DFT results

MnCoTlCl₆ (P1, No. 1) by r2SCAN+U+rVV10 → mh* (20° from c) 0.76 m_e, hole effective mass mh* at 9° from [010] 1.2 m_e, hole effective mass at 18° from the a* axis 1.5 m_e
ZnAuAgY (F4̄3m, No. 216) by r2SCAN → atomic volume 19 A^3/atom
Au₂EuSi₂ (I4/mmm, No. 139), 151Eu Mössbauer spectrum by r2SCAN → δIS (Eu, rel. to EuF₃) -9.4 mm/s, Eu Mössbauer quadrupole coupling constant e²qQ 0.45 mm/s, electric field gradient (EFG) Vzz at europium nuclei 0.36 ×10²¹ V/m², asymmetry parameter of the electric field gradient at Eu 0.28
Zn₁₆NiY₂ (R3m, No. 160) by r2SCAN → R at λ = 450 nm 61 %, R at λ = 550 nm 54 %, R at λ = 633 nm 58 %, R at λ = 650 nm 58 %
CaB₄S₇ (Pmn2₁, No. 31) by HSE06 → calculated energy gap 3.8 eV
Ti4RhIr2 (R-3m) by r2SCAN → Ti 3d partial density of states at the Fermi level per eV per Ti atom 0.72, Rh 4d partial density of states at the Fermi level per eV per Rh atom 0.25, Ir 5d partial density of states at the Fermi level per eV per Ir atom 0.13
Zr₅Mg (P4/mmm, No. 123) by r2SCAN → atomic volume 23 A^3/atom
EuFrI₃ (Cmcm, No. 63) by r2SCAN+rVV10 → μ_Eu 6.93 μB